We ran PET-OMAD-S (machine-learned potential) on CuAu-ordered AlInAs2 (P-4m2) (+1.6% uniaxial strain along [110]) and found that its strain-induced change in total energy is 1.025 meV atom⁻¹ and its stress along the uniaxial loading direction (positive for tension) is 0.839 GPa. We ran PET-OMat-S (machine-learned potential) on an ultrathin sheet of ordered Zn₀.₅Cd₀.₅PS₃ (-2% biaxial strain in its plane) and found that its strain-induced change in total energy is 6.894 meV atom⁻¹ and its average in-plane stress (tensile positive) is -1.761 N/m. When TiSrO₃ (Imma) (-1.6% biaxial strain in the (001) plane) is calculated with rigid-ion Morse (force field) (remark: doubtful), the strain-induced change in total energy is 7.077 meV atom⁻¹ and the ⟨σ_∥⟩ (tension positive) is -6.020 GPa. We ran PET-OMat-S (machine-learned potential) on Hf₄CP₄ (I4/mmm) (-2.4% biaxial strain in the (001) plane) and found that its strain-induced change in total energy is 14.37 meV atom⁻¹ and its ⟨σ_∥⟩ (tension positive) is -4.206 GPa. When TiNbV2N4 (P3m1) (-4.5% biaxial strain in the (0001) plane, other dimensions held) is calculated with PET-OMat-S (machine-learned potential), the strain-induced change in total energy is 95.21 meV atom⁻¹ and the ⟨σ_∥⟩ (tension positive) is -34.29 GPa. We ran PET-OMAD-S (machine-learned potential) on W3MoO12 (R-3) (+2% biaxial strain in the (11-20) plane) and found that its strain-induced change in total energy is 1.875 meV atom⁻¹ and its ⟨σ_∥⟩ (tension positive) is 2.934 GPa. We ran PET-OMat-S (machine-learned potential) on Ga₄Eu (I4/mmm) (+1.5% biaxial strain in the (001) plane) and found that its strain-induced change in total energy is 2.526 meV atom⁻¹ and its ⟨σ_∥⟩ (tension positive) is 1.195 GPa. We ran PET-OMat-S (machine-learned potential) on CsCl-type RbCl (+1% biaxial strain in the (110) plane, other dimensions held) and found that its strain-induced change in total energy is 0.736 meV atom⁻¹ and its ⟨σ_∥⟩ (tension positive) is 0.357 GPa. When an ultrathin sheet of ordered W₀.₅Mo₀.₅S₂ (+3% biaxial strain in its plane) is calculated with PBEsol, the strain-induced change in total energy is 26.46 meV atom⁻¹ and the average in-plane stress (tensile positive) is 4.794 N/m. When BaCaGa4O8 (Imm2) (-1% biaxial strain in the (001) plane) is calculated with PET-OMAD-S (machine-learned potential), the strain-induced change in total energy is 1.424 meV atom⁻¹ and the ⟨σ_∥⟩ (tension positive) is -1.662 GPa. We ran PBE+D3(BJ) on BiSbSe₂Te (C2/m) (-3% uniaxial strain along [001], other dimensions held) and found that its strain-induced change in total energy is 7.276 meV atom⁻¹ and its stress along the uniaxial loading direction (positive for tension) is -2.742 GPa. We ran PET-MAD-S 1.6 (machine-learned potential) on ordered ZnS₀.₆₂₅Se₀.₃₇₅ (P3m1) (-1% biaxial strain in the (0001) plane) and found that its strain-induced change in total energy is 1.869 meV atom⁻¹ and its ⟨σ_∥⟩ (tension positive) is -1.461 GPa. When ordered In₁.₅Ga₀.₅O₃ (R3) (+1.5% biaxial strain in the (0001) plane) is calculated with PBEsol, the strain-induced change in total energy is 5.301 meV atom⁻¹ and the ⟨σ_∥⟩ (tension positive) is 5.087 GPa. When WCl6 (Im-3m) (+1% biaxial strain in the (001) plane) is calculated with LDA, the strain-induced change in total energy is -0.337 meV atom⁻¹ and the ⟨σ_∥⟩ (tension positive) is 0.304 GPa. When Nb₂ZrPb₃O₉ (P4mm) (+0.8% uniaxial strain along [001]) is calculated with MACE-MPA-0 (machine-learned potential), the strain-induced change in total energy is 0.343 meV atom⁻¹ and the stress along the uniaxial loading direction (positive for tension) is 0.918 GPa. We ran CHGNet 0.3.0 (machine-learned potential) on CrCuO₂ (C2/m) (-1% biaxial strain in the (001) plane) (remark: doubtful) and found that its strain-induced change in total energy is 1.182 meV atom⁻¹ and its ⟨σ_∥⟩ (tension positive) is -1.680 GPa. We ran MACE-MPA-0 (machine-learned potential) on AgCrSeTe (R3m) (+3% biaxial strain in the (0001) plane) and found that its strain-induced change in total energy is 10.54 meV atom⁻¹ and its ⟨σ_∥⟩ (tension positive) is 2.014 GPa. We ran PBEsol on In₅Sb₄Bi (R3m) (+2.4% biaxial strain in the (0001) plane) and found that its strain-induced change in total energy is 10.05 meV atom⁻¹ and its ⟨σ_∥⟩ (tension positive) is 1.801 GPa. We ran PW91 on PbSn₂In₃Li₂ (Pmmm) (+0.75% biaxial strain in the (001) plane) (remark: doubtful) and found that its strain-induced change in total energy is 0.224 meV atom⁻¹. We ran PET-OMat-S (machine-learned potential) on WMo2Ni2 (C2/m) (+2% uniaxial strain along [100], other dimensions held) and found that its strain-induced change in total energy is 6.573 meV atom⁻¹ and its stress along the uniaxial loading direction (positive for tension) is 7.366 GPa. We ran MACE-MPA-0 (machine-learned potential) on Cu2Sc3GaO8 (R-3m) (-1.5% biaxial strain in the (11-20) plane) and found that its strain-induced change in total energy is 3.965 meV atom⁻¹ and its ⟨σ_∥⟩ (tension positive) is -3.587 GPa. When ordered Sc₀.₅Al₀.₅N (C2/m) (-1.6% biaxial strain in the (010) plane) is calculated with PBEsol, the strain-induced change in total energy is 8.441 meV atom⁻¹ and the ⟨σ_∥⟩ (tension positive) is -8.826 GPa. When ordered In₀.₈₇₅Ga₀.₁₂₅As (Pm) (-2.25% biaxial strain in the (001) plane) is calculated with MACE-MPA-0 (machine-learned potential), the strain-induced change in total energy is 10.04 meV atom⁻¹ and the ⟨σ_∥⟩ (tension positive) is -2.538 GPa. We ran PBEsol on Bi₂Mg₂Ca (P3̄m1) (+1% uniaxial strain along [1-100]) and found that its strain-induced change in total energy is 0.521 meV atom⁻¹ and its stress along the uniaxial loading direction (positive for tension) is 0.585 GPa. We ran PBE on ordered HgTe₀.₂₅Se₀.₇₅ (P4̄3m) (+2% biaxial strain in the (001) plane) and found that its strain-induced change in total energy is 2.510 meV atom⁻¹ and its ⟨σ_∥⟩ (tension positive) is 0.642 GPa. We ran PBE on Li2ClBr (R-3m) (+2.25% shear strain between [1-100] and [0001]) and found that its strain-induced change in total energy is 0.482 meV atom⁻¹ and its shear component of the stress tensor is 0.360 GPa. We ran rigid-ion Morse (force field) on tetragonal ZrO₂ (+1.5% shear strain between [001] and [100]) (remark: doubtful: this method may have relaxed the cell to another structure than the given one) and found that its strain-induced change in total energy is 0.858 meV atom⁻¹ and its shear component of the stress tensor is 1.667 GPa. We ran CHGNet 0.3.0+D3(BJ) (machine-learned potential) on ordered AlTe₀.₂₅Se₀.₅S₀.₂₅ (P3m1) (-1.5% biaxial strain in the (0001) plane) and found that its strain-induced change in total energy is 2.843 meV atom⁻¹ and its ⟨σ_∥⟩ (tension positive) is -1.200 GPa. When ordered Ba₀.₅Ca₀.₅TiO₃ (P4/mmm) (+5.4% shear strain between [110] and [001]) is calculated with rigid-ion Morse (force field), the strain-induced change in total energy is 13.17 meV atom⁻¹ and the shear component of the stress tensor is 6.460 GPa. We ran PET-OMat-S (machine-learned potential) on KNaH2 (P4/mmm) (+4.5% shear strain between [110] and [001]) and found that its strain-induced change in total energy is 1.662 meV atom⁻¹ and its shear component of the stress tensor is 0.623 GPa. When Ti₂ZrSr₃O₉ (Cmmm) (-1.5% biaxial strain in the (001) plane) is calculated with rigid-ion Morse (force field), the strain-induced change in total energy is 6.522 meV atom⁻¹ and the ⟨σ_∥⟩ (tension positive) is -5.597 GPa. When GeC7 (P-43m) (+1% biaxial strain in the (001) plane, other dimensions held) is calculated with PET-MAD-S 1.6+D3(BJ) (machine-learned potential), the strain-induced change in total energy is 3.823 meV atom⁻¹ and the ⟨σ_∥⟩ (tension positive) is 8.482 GPa.